crystal	case	theory	remark	segregation energy from the film's middle (negative if favorable) [eV per Ge]
m-Hf$_{0.5}$Zr$_{0.5}$O$_{2}$ (-111) slab in vacuum (P21/c, 6 cation layers)	Hf and Zr in alternate planes, bare, doped with 1 Ge for Hf per 44 Å² cell, dopants in the outermost cation layer	PBEsol on r²SCAN+rVV10 geometries	the same calculation in r2SCAN+rVV10 missed its lab check	-0.546
substrate-free ZrO$_{2}$ film with a thickness of 6 cation layers, cut parallel to the (001) plane of the polar Pca21 crystal	Ge-doped in the outermost cation plane of the positive polar face, 1 Zr replaced per 1×2 cell of 53 Å², 2 OH⁻ per cell added to that face and 2 H⁺ to the negative face, polar axis c	r²SCAN on r²SCAN+rVV10 geometries	the same calculation in r2SCAN+rVV10 missed its lab check	-1.097